According to MACE-MPA-0 (machine-learned potential), a neutral Te-on-Se antisite in a sheet of MoSeTe (36-atom cell, from the pure elements) has a formation energy of 0.43 eV.